First-principles data

monolayer In$_2$SeTe$_2$ in the α-In$_2$Se$_3$ structure with atomic sequence Te–In–Se–In–Te from bottom to top, uniform polarization reversal at fixed lattice, at the transition state; r2SCAN+rVV10 (remark: not checked against measurements); distance from 6-fold coordinated indium to the nearest selenium atom: 2.58 Å; maximum In-Se distance for In with 6 neighbors: 3.60 Å; distance from 6-fold coordinated indium to the nearest tellurium atom: 2.81 Å; maximum In-Te distance for In with 6 neighbors: 2.88 Å
an extra Ni atom in amorphous InGaZnO4, charge +2, Fermi level at mid-gap, mean over cells' lowest sites; DD-PBE0 on r2SCAN geometries (remark: not checked against measurements; a learned potential made the glass); insertion energy relative to an isolated Ni atom: -6.27 eV
the reaction RuF5* → RuF4* + F* on Ru/Si-terminated CsCl-type RuSi(110) precovered with 6.2 Cl per nm², 0.97 nm² cell; harmonic transition-state theory on optB88-vdW//rev-vdW-DF2 (remark: the same calculation in rev-vdW-DF2 missed its lab check on clean surfaces' barriers; the surface itself rearranges; an adsorbed state may be short-lived; the saddle has no imaginary mode on a rigid slab; the search may have missed a lower arrangement of the layer; may be too fast, as any rise to the separated fragments isn't counted); log10(k$_1$/s⁻¹), forward step, T = 200 °C: 12.2; log10(k$_1$/s⁻¹), forward step, T = 300 °C: 12.2; log10(k$_1$/s⁻¹), forward step, T = 400 °C: 12.3
Pca2_1 HfO$_2$ (101) slab in vacuum (8 cation layers), polar axis c, at -1.5% biaxial strain, bare; r2SCAN on r2SCAN+rVV10 geometries (remark: not checked against measurements; it may have no barrier to the lower form; only metastable); vacuum level step across the film (positive-polarization side minus negative-polarization side): -2.88 eV
a-InZnO (In:Zn = 2:1), O atom (bonded to 2 In and 2 Zn; 2.60 Å from the defect) at an O vacancy holding two H (charge 0; as two H on metals; the missing O was bonded to 4 In; nearest metals In at 2.1 Å, In at 2.3 Å, In at 2.4 Å, In at 2.8 Å and Zn at 3.7 Å); HSE06 on r2SCAN geometries (remark: such values missed their lab check; a learned potential made the glass); ¹⁷O quadrupolar coupling constant C_Q: 3.30 MHz
the aqueous equilibrium [Co(C3H3O4)(H2O)5]²⁺ ⇌ [Co(C3H2O4)(H2O)4]⁺ + H2O + H⁺, ligand, in any protonation state: malonate; ωB97M-V/SMD//B3LYP-D4 with no outer waters and a literature proton hydration energy (remark: this method missed its lab check; the method's mean absolute error on like measurements is 4.1 log units); pKa value at 25 °C: -7.8; standard Gibbs free energy of reaction at 25 °C: -44.7 kJ mol⁻¹
HCO on PF$_3$/Ir(111) at a precoverage of 2.9 PF$_3$/nm², 1.03 nm² cell; optB88-vdW//rev-vdW-DF2 (remark: the same calculation in rev-vdW-DF2 missed its lab check on clean surfaces); ΔE$_{form}$ with CH$_4$, H$_2$O and H$_2$ gases as the energy reference: 1.08 eV; E$_{ads}$ − E$_{ads}$(clean surface), positive if weaker: -0.02 eV
α-quartz SiO$_2$(0001), geminal silanol density 9.7 nm⁻², band of the Si-O stretch of OH bonded to Si (the lower in wavenumber of 2 such; one mode per cell), 1.4 nm² cell; rev-vdW-DF2 (remark: not checked against measurements; less sure, as it couples to atoms that were held); infrared intensity I$_⊥$ (per cell, field perpendicular to the surface plane): 410 km/mol
the aqueous cleavage of the Si-O bond of Si(OSi(OH)3)F2-OSi(OH)3 (a cluster model of SiO2) by HF2⁻, 3 further explicit waters, etchant at 1 mol/L, an alternative to the lowest path found, associative path; LC-ωPBE-D3(BJ)/SMD//B3LYP-D4 (remark: this method missed its lab check; rough, as a constrained structure stands in for a saddle); ΔG‡(25 °C, largest rise from reactants or any earlier minimum): 31.9 kJ mol⁻¹
gaseous cyclo[C(CHCHO)CHCHCHCH], 10 Pa in 100 Pa of N2; unimolecular rate theory on CCSD(T)//PBE0-D3(BJ) (remark: the same calculation in ωB97M-V missed its lab check on main-group rates; faster routes may be missing); common logarithm of the upper bound to the total one-step unimolecular thermal decomposition rate in s⁻¹ at 100 °C: -28.4; common logarithm of the upper bound to the total one-step unimolecular thermal decomposition rate in s⁻¹ at 200 °C: -18.8; common logarithm of the upper bound to the total one-step unimolecular thermal decomposition rate in s⁻¹ at 300 °C: -12.5; common logarithm of the upper bound to the total one-step unimolecular thermal decomposition rate in s⁻¹ at 400 °C: -8.1; temperature at which the upper bound on the total single-step unimolecular decomposition rate constant reaches 0.01 s⁻¹: 615 °C
gaseous CuCl(C2Me2), name: (2-butyne)chlorocopper; binary-encounter-Bethe (BEB) theory on Hartree-Fock orbitals with an ωB97M-V threshold (remark: not checked against measurements; its ionization threshold is unsure); electron-impact ionisation rate coefficient for Maxwellian electrons at kT = 2 eV: 4.1e-16 m³/s; electron-impact ionisation rate coefficient for Maxwellian electrons at kT = 3 eV: 3e-15 m³/s; electron-impact ionisation rate coefficient for Maxwellian electrons at kT = 5 eV: 1.8e-14 m³/s
reaction ZrCp2* + H* → Zr(Cp)* + CpH* on Al-terminated D023-ZrAl3(110); r2SCAN+rVV10//rev-vdW-DF2 (remark: the same calculation in rev-vdW-DF2 missed its lab check; the path may rise further; only an estimate, as no saddle converged); activation energy E$_a$ (reference: reactants adsorbed separately): 1.30 eV